First-principles data

According to r2SCAN meta-GGA, InGaAs2(001) contacted by PtGe has an energy per unit interface area of 0.72 J/m^2.

According to r2SCAN meta-GGA, AlP(110) contacted by In has an energy per unit interface area of 0.53 J/m^2.

According to r2SCAN meta-GGA, Si(100) contacted by Cr3Si, with segregated Sb has an energy per unit interface area of 1.87 J/m^2.

At the r2SCAN meta-GGA level, N-terminated diamond(100) contacted by RhSi shows an energy per unit interface area of 3.48 J/m^2.

According to r2SCAN meta-GGA, Er3Si5 on GaSb(001) has an energy per unit interface area of 0.44 J/m^2.

According to r2SCAN meta-GGA, InAs(100) contacted by Sn has an energy per unit interface area of 0.18 J/m^2.

At the r2SCAN meta-GGA level, GaN(0001) contacted by Au5Sn shows an energy per unit interface area of 0.81 J/m^2.

According to r2SCAN meta-GGA, SiGe(110) contacted by Ru2B3 has an energy per unit interface area of 1.24 J/m^2.

According to r2SCAN meta-GGA, ScRh on c-BN(001) has an energy per unit interface area of 3.03 J/m^2.

According to r2SCAN meta-GGA, Ta5Si3 on InGaP2(001) has an energy per unit interface area of 0.88 J/m^2.

At the r2SCAN meta-GGA level, ZnS(001) contacted by ZrGa2 shows an energy per unit interface area of 0.28 J/m^2.

At the r2SCAN meta-GGA level, Ta2C on ZnS(001) shows an energy per unit interface area of 0.41 J/m^2.